Calculated properties

At the SCAN level, SnPb5S6 (C2/m, no. 12) (remark: doubtful: it includes the strain energy of another functional's geometry) shows a formation energy per atom of -0.59 eV per atom.
According to r2SCAN, HgPb4S3Se2 (I4mm, no. 107) has a DOS within ~0.2 eV of E_F of 0.047 states/eV per atom.